Calculated properties

crystal	space group	theory	remark	result
La4YS5	I4/m	r2SCAN meta-GGA	-	calculated energy band gap 0.00 eV
Zr$_2$SiSb$_3$	P$\bar{4}$m2	r2SCAN meta-GGA	-	R(450 nm) 53 %; R(550 nm) 57 %; R(633 nm) 53 %; R(650 nm) 51 %
Tl3Nd2DyTe6	C2/m	HSE06 hybrid DFT	4f levels left out	calculated energy band gap 0.93 eV
C9H10Br2O	P-1	r²SCAN + SOC	-	spin splitting ΔE$_{VB}$ 0.00 meV; valence-band linear Rashba/Dresselhaus spin-splitting coefficient 0.00 eV Å; energy separation of the spin-split conduction bands 0.00 meV; CB spin-splitting coefficient α 0.00 eV Å
Zn$_2$Mo$_3$N	P4$_1$32	r2SCAN meta-GGA	-	ε″ (interband, 0.5 eV) 91; ε″ (interband, 0.75 eV) 92; ε″ (interband, 1 eV) 58; ε″ (interband, 1.25 eV) 39; ε″ (interband, 1.5 eV) 25; ε″ (interband, 2 eV) 23
Rh$_3$Cu$_3$S$_8$	R$\bar{3}$m	r2SCAN meta-GGA	-	bulk modulus 112 GPa
Ba2Pt5Au5	Pmmm	r2SCAN meta-GGA	-	R(450 nm) 52 %; R(550 nm) 55 %; R(633 nm) 57 %; R(650 nm) 57 %
Sr5Ta5O17	Pnnm	r2SCAN meta-GGA	-	atomic volume 13.8 Å³/atom